an adlayer of atomic P on Si-terminated tetragonal MoSi2(112), 1.24 nm² cell; rev-vdW-DF2 (remark: not checked against measurements; the surface itself rearranges; may be far too high, as forms that rebuild the surface were set aside); mean reaction energy per adsorbate for forming the adlayer from PH₃(g) and H₂(g), at 14.5 nm⁻²: -0.55 eV
adsorbed layer of F atoms on Al-terminated Al₃Ti(110), 1.4 nm² cell; r2SCAN+rVV10//rev-vdW-DF2 (remark: not checked against measurements); mean reaction energy per adsorbate for forming the adlayer from F₂(g), at 0.7 nm⁻²: -4.39 eV
Al(ads) on NiAl(110), mixed Al–Ni termination, 0.94 nm² cell; RPBE//rev-vdW-DF2 (remark: not checked against measurements; lies above a mixture of thinner and denser layers in rev-vdW-DF2); adlayer formation energy per adsorbate at 4.3/nm², with bulk Al as the reference state: 0.02 eV; adlayer formation energy per adsorbate at 6.4/nm², with bulk Al as the reference state: -0.07 eV; adlayer formation energy per adsorbate at 8.5/nm², with bulk Al as the reference state: -0.13 eV; adlayer formation energy per adsorbate at 10.7/nm², with bulk Al as the reference state: -0.16 eV
surface-bound SiH on the (111) facet of rhodium, 1.01 nm² cell; optB88-vdW//rev-vdW-DF2; mean reaction energy per adsorbate for forming the adlayer from SiH₄(g) and H₂(g), at 1.0 nm⁻²: -1.73 eV; mean reaction energy per adsorbate for forming the adlayer from SiH₄(g) and H₂(g), at 4.0 nm⁻²: -1.75 eV; mean reaction energy per adsorbate for forming the adlayer from SiH₄(g) and H₂(g), at 6.0 nm⁻²: -1.75 eV; mean reaction energy per adsorbate for forming the adlayer from SiH₄(g) and H₂(g), at 7.9 nm⁻²: -1.71 eV; mean reaction energy per adsorbate for forming the adlayer from SiH₄(g) and H₂(g), at 9.9 nm⁻²: -1.56 eV; mean reaction energy per adsorbate for forming the adlayer from SiH₄(g) and H₂(g), at 12.9 nm⁻²: -1.22 eV
layer of adsorbed CN on Ni/Si-terminated NiSi(010) (lattice parameters b < a < c), 1.16 nm² cell; RPBE//rev-vdW-DF2 (remark: not checked against measurements; the surface itself rearranges); E_f/adsorbate (mean) at 3.5 per nm², gas references CH₄, NH₃ and H₂: 2.64 eV
adlayer of RuCp on Ru(10-11), 1.59 nm² cell; RPBE//rev-vdW-DF2 (remark: not checked against measurements); mean energy of formation per adsorbate from Ru(s), CH₄(g) and H₂(g) at 0.6 per nm²: 5.52 eV; mean energy of formation per adsorbate from Ru(s), CH₄(g) and H₂(g) at 1.3 per nm²: 5.59 eV; mean energy of formation per adsorbate from Ru(s), CH₄(g) and H₂(g) at 1.9 per nm²: 5.65 eV; mean energy of formation per adsorbate from Ru(s), CH₄(g) and H₂(g) at 2.5 per nm²: 5.79 eV; mean energy of formation per adsorbate from Ru(s), CH₄(g) and H₂(g) at 3.2 per nm²: 6.08 eV; mean energy of formation per adsorbate from Ru(s), CH₄(g) and H₂(g) at 3.8 per nm²: 6.28 eV
SiH adsorbate layer on Si-terminated PtSi(011), indexed with b < a < c, 1.58 nm² cell; RPBE//rev-vdW-DF2 (remark: not checked against measurements; the surface itself rearranges; a forced packing, past saturation); mean reaction energy per adsorbate for forming the adlayer from SiH₄(g) and H₂(g), at 12.7 nm⁻²: 0.33 eV
adsorbed layer of Mo atoms on Si-terminated Mo₃Si(110), 1.35 nm² cell; r2SCAN+rVV10//rev-vdW-DF2 (remark: not checked against measurements; lies above a mixture of thinner and denser layers in rev-vdW-DF2); adlayer formation energy per adsorbate at 3.0/nm², with bulk Mo as the reference state: 0.86 eV; adlayer formation energy per adsorbate at 5.9/nm², with bulk Mo as the reference state: 0.70 eV; adlayer formation energy per adsorbate at 8.9/nm², with bulk Mo as the reference state: 0.68 eV; adlayer formation energy per adsorbate at 10.3/nm², with bulk Mo as the reference state: 0.66 eV; adlayer formation energy per adsorbate at 11.8/nm², with bulk Mo as the reference state: 0.61 eV; adlayer formation energy per adsorbate at 13.3/nm², with bulk Mo as the reference state: 0.57 eV
adsorbed layer of P atoms on Si-terminated CoSi₂(111), 1.12 nm² cell; r2SCAN+rVV10//rev-vdW-DF2 (remark: not checked against measurements); mean reaction energy per adsorbate for forming the adlayer from PH₃(g) and H₂(g), at 16.1 nm⁻²: -0.48 eV
an adlayer of atomic Cl on Al/Ru-terminated RuAl(110), 1.01 nm² cell; r2SCAN+rVV10//rev-vdW-DF2 (remark: not checked against measurements; the slab's lower magnetic state isn't used); mean reaction energy per adsorbate for forming the adlayer from Cl₂(g), at 10.9 nm⁻²: -2.05 eV; mean reaction energy per adsorbate for forming the adlayer from Cl₂(g), at 11.8 nm⁻²: -1.89 eV
an adlayer of NH on Si-terminated C54-TiSi2(111), 1.36 nm² cell; r2SCAN+rVV10//rev-vdW-DF2 (remark: not checked against measurements; lies above a mixture of thinner and denser layers in rev-vdW-DF2); mean reaction energy per adsorbate for forming the adlayer from NH₃(g) and H₂(g), at 6.6 nm⁻²: -0.49 eV
an adlayer of atomic O on Al-terminated Al3Ta(110), 1.4 nm² cell; RPBE//rev-vdW-DF2 (remark: not checked against measurements); mean reaction energy per adsorbate for forming the adlayer from O₂(g), at 0.7 nm⁻²: -3.47 eV
Co(0001) with an adlayer of B atoms, 0.85 nm² cell; rev-vdW-DF2 (remark: not checked against measurements; at best metastable in rev-vdW-DF2; lies above a mixture of thinner and denser layers in rev-vdW-DF2; may be far too high, as forms that rebuild the surface were set aside); mean reaction energy per adsorbate for forming the adlayer from BH₃(g) and H₂(g), at 14.1 nm⁻²: -1.09 eV
an adlayer of CHC on Si-terminated NbSi2(10-12), 1.53 nm² cell; optB88-vdW//rev-vdW-DF2 (remark: not checked against measurements; the surface itself rearranges; at best metastable in rev-vdW-DF2; lies above a mixture of thinner and denser layers in rev-vdW-DF2); mean reaction energy per adsorbate for forming the adlayer from CH₄(g) and H₂(g), at 11.7 nm⁻²: 3.33 eV
W(110) with an adlayer of B atoms, 1.14 nm² cell; r2SCAN+rVV10//rev-vdW-DF2; mean reaction energy per adsorbate for forming the adlayer from BH₃(g) and H₂(g), at 0.9 nm⁻²: -1.39 eV; mean reaction energy per adsorbate for forming the adlayer from BH₃(g) and H₂(g), at 5.3 nm⁻²: -1.67 eV; mean reaction energy per adsorbate for forming the adlayer from BH₃(g) and H₂(g), at 7.9 nm⁻²: -1.68 eV; mean reaction energy per adsorbate for forming the adlayer from BH₃(g) and H₂(g), at 14.9 nm⁻²: -1.54 eV; mean reaction energy per adsorbate for forming the adlayer from BH₃(g) and H₂(g), at 16.7 nm⁻²: -1.51 eV; mean reaction energy per adsorbate for forming the adlayer from BH₃(g) and H₂(g), at 23.7 nm⁻²: -1.48 eV
surface-bound SiH on the (111) facet of iridium, 1.03 nm² cell; RPBE//rev-vdW-DF2 (remark: lies above a mixture of thinner and denser layers in rev-vdW-DF2); mean reaction energy per adsorbate for forming the adlayer from SiH₄(g) and H₂(g), at 11.6 nm⁻²: -0.93 eV; mean reaction energy per adsorbate for forming the adlayer from SiH₄(g) and H₂(g), at 13.6 nm⁻²: -0.62 eV
SiH₃ adsorbed on Ru/Si-terminated CsCl-type RuSi(110), 0.97 nm² cell; optB88-vdW//rev-vdW-DF2 (remark: not checked against measurements); mean reaction energy per adsorbate for forming the adlayer from SiH₄(g) and H₂(g), at 1.0 nm⁻²: -1.20 eV; mean reaction energy per adsorbate for forming the adlayer from SiH₄(g) and H₂(g), at 2.1 nm⁻²: -1.20 eV; mean reaction energy per adsorbate for forming the adlayer from SiH₄(g) and H₂(g), at 3.1 nm⁻²: -1.19 eV; mean reaction energy per adsorbate for forming the adlayer from SiH₄(g) and H₂(g), at 4.1 nm⁻²: -1.20 eV; mean reaction energy per adsorbate for forming the adlayer from SiH₄(g) and H₂(g), at 5.1 nm⁻²: -1.05 eV; mean reaction energy per adsorbate for forming the adlayer from SiH₄(g) and H₂(g), at 6.2 nm⁻²: -0.96 eV
Cl-adatom-covered TiSi(210) (Si-terminated, axes b < c < a), 0.97 nm² cell; r2SCAN+rVV10//rev-vdW-DF2 (remark: not checked against measurements; at best metastable in rev-vdW-DF2); mean reaction energy per adsorbate for forming the adlayer from Cl₂(g), at 12.3 nm⁻²: -1.63 eV
N(CH₃)₂ overlayer on ZrSi₂(021) (Si termination, c < a < b), 0.92 nm² cell; r2SCAN+rVV10//rev-vdW-DF2 (remark: not checked against measurements); E_f/adsorbate (mean) at 1.1 per nm², gas references CH₄, NH₃ and H₂: 0.63 eV; E_f/adsorbate (mean) at 2.2 per nm², gas references CH₄, NH₃ and H₂: 1.04 eV; E_f/adsorbate (mean) at 3.3 per nm², gas references CH₄, NH₃ and H₂: 1.21 eV; E_f/adsorbate (mean) at 4.4 per nm², gas references CH₄, NH₃ and H₂: 1.36 eV; E_f/adsorbate (mean) at 5.5 per nm², gas references CH₄, NH₃ and H₂: 1.56 eV
Mo(321) with an adlayer of H atoms, 1.11 nm² cell; r2SCAN+rVV10//rev-vdW-DF2; mean reaction energy per adsorbate for forming the adlayer from H₂(g), at 0.9 nm⁻²: -0.90 eV; mean reaction energy per adsorbate for forming the adlayer from H₂(g), at 2.7 nm⁻²: -0.87 eV; mean reaction energy per adsorbate for forming the adlayer from H₂(g), at 5.4 nm⁻²: -0.86 eV; mean reaction energy per adsorbate for forming the adlayer from H₂(g), at 8.1 nm⁻²: -0.86 eV; mean reaction energy per adsorbate for forming the adlayer from H₂(g), at 10.8 nm⁻²: -0.84 eV; mean reaction energy per adsorbate for forming the adlayer from H₂(g), at 13.5 nm⁻²: -0.78 eV
NH(ads) layer on TaN(101̄1) (ε phase, N-term.), 1.12 nm² cell; rev-vdW-DF2 (remark: not checked against measurements; the surface itself rearranges; a forced packing, past saturation; lies above a mixture of thinner and denser layers in rev-vdW-DF2); mean reaction energy per adsorbate for forming the adlayer from NH₃(g) and H₂(g), at 14.3 nm⁻²: 0.36 eV
I adatom overlayer on Si/Ti-terminated Ti₅Si₃(0001), 1.44 nm² cell; optB88-vdW//rev-vdW-DF2 (remark: not checked against measurements; its magnetic state may differ from rev-vdW-DF2's); mean reaction energy per adsorbate for forming the adlayer from I2(g), at 4.2 nm⁻²: -2.11 eV; mean reaction energy per adsorbate for forming the adlayer from I2(g), at 6.3 nm⁻²: -1.79 eV; mean reaction energy per adsorbate for forming the adlayer from I2(g), at 7.6 nm⁻²: -1.48 eV; mean reaction energy per adsorbate for forming the adlayer from I2(g), at 9.0 nm⁻²: -1.20 eV
an adlayer of atomic F on Si-terminated MnP-type RhSi(011) (axes b < a < c), 1.58 nm² cell; r2SCAN+rVV10//rev-vdW-DF2 (remark: not checked against measurements; the surface itself rearranges; may be far too high, as forms that rebuild the surface were set aside); mean reaction energy per adsorbate for forming the adlayer from F₂(g), at 12.6 nm⁻²: -3.83 eV; mean reaction energy per adsorbate for forming the adlayer from F₂(g), at 17.7 nm⁻²: -3.62 eV; mean reaction energy per adsorbate for forming the adlayer from F₂(g), at 18.9 nm⁻²: -3.56 eV
an adlayer of NH2 on Cu(111), 0.9 nm² cell; rev-vdW-DF2 (remark: lies above a mixture of thinner and denser layers in rev-vdW-DF2); mean reaction energy per adsorbate for forming the adlayer from NH₃(g) and H₂(g), at 10.0 nm⁻²: 0.24 eV
C5H5 adsorbate layer on Al₃Sc(111) terminated by both Al and Sc, 1.16 nm² cell; optB88-vdW//rev-vdW-DF2 (remark: not checked against measurements; the surface itself rearranges); mean reaction energy per adsorbate for forming the adlayer from CH₄(g) and H₂(g), at 3.4 nm⁻²: 4.53 eV
an adlayer of SiCl on Si-terminated tetragonal WSi2(112), 1.24 nm² cell; r2SCAN+rVV10//rev-vdW-DF2 (remark: not checked against measurements; the surface itself rearranges; may be far too high, as forms that rebuild the surface were set aside); E_f/adsorbate (mean) at 4.8 per nm², gas references SiH₄, HCl and H₂: -1.33 eV
surface-bound NH on the (111) facet of nickel, 0.85 nm² cell; RPBE//rev-vdW-DF2 (remark: not checked against measurements); mean reaction energy per adsorbate for forming the adlayer from NH₃(g) and H₂(g), at 1.2 nm⁻²: 0.28 eV; mean reaction energy per adsorbate for forming the adlayer from NH₃(g) and H₂(g), at 4.7 nm⁻²: 0.34 eV; mean reaction energy per adsorbate for forming the adlayer from NH₃(g) and H₂(g), at 7.1 nm⁻²: 0.56 eV; mean reaction energy per adsorbate for forming the adlayer from NH₃(g) and H₂(g), at 9.4 nm⁻²: 0.66 eV
an adlayer of CH on Co/Si-terminated CoSi(100), 1.17 nm² cell; r2SCAN+rVV10//rev-vdW-DF2 (remark: not checked against measurements; the slab's lower magnetic state isn't used); mean reaction energy per adsorbate for forming the adlayer from CH₄(g) and H₂(g), at 0.9 nm⁻²: 1.24 eV; mean reaction energy per adsorbate for forming the adlayer from CH₄(g) and H₂(g), at 5.1 nm⁻²: 1.31 eV; mean reaction energy per adsorbate for forming the adlayer from CH₄(g) and H₂(g), at 6.8 nm⁻²: 1.62 eV; mean reaction energy per adsorbate for forming the adlayer from CH₄(g) and H₂(g), at 10.2 nm⁻²: 1.93 eV
surface-bound CH on the (111) facet of platinum, 1.29 nm² cell; r2SCAN+rVV10//rev-vdW-DF2; mean reaction energy per adsorbate for forming the adlayer from CH₄(g) and H₂(g), at 0.8 nm⁻²: 0.53 eV; mean reaction energy per adsorbate for forming the adlayer from CH₄(g) and H₂(g), at 2.3 nm⁻²: 0.60 eV; mean reaction energy per adsorbate for forming the adlayer from CH₄(g) and H₂(g), at 4.7 nm⁻²: 0.79 eV; mean reaction energy per adsorbate for forming the adlayer from CH₄(g) and H₂(g), at 7.0 nm⁻²: 1.03 eV; mean reaction energy per adsorbate for forming the adlayer from CH₄(g) and H₂(g), at 14.8 nm⁻²: 1.62 eV
adsorbed layer of NH on Si-terminated TaSi₂(101̄2), 1.53 nm² cell; optB88-vdW//rev-vdW-DF2 (remark: not checked against measurements); mean reaction energy per adsorbate for forming the adlayer from NH₃(g) and H₂(g), at 0.7 nm⁻²: -1.23 eV
an adlayer of atomic P on Ni-terminated δ-Ni2Si(100) (axes b < a < c), 1.05 nm² cell; rev-vdW-DF2 (remark: not checked against measurements); mean reaction energy per adsorbate for forming the adlayer from PH₃(g) and H₂(g), at 15.3 nm⁻²: -0.59 eV
an adlayer of CN on Al/Rh-terminated RhAl(110), 1.01 nm² cell; optB88-vdW//rev-vdW-DF2 (remark: not checked against measurements; the surface itself rearranges; lies above a mixture of thinner and denser layers in rev-vdW-DF2; may be far too high, as forms that rebuild the surface were set aside); E_f/adsorbate (mean) at 9.9 per nm², gas references CH₄, NH₃ and H₂: 2.84 eV